La$_{2}$Y$_{2}$Al$_{2}$O$_{9}$ [P3m1] / MACE-MPA-0 (machine-learned potential) / average volume per atom: 13.2 A^3/atom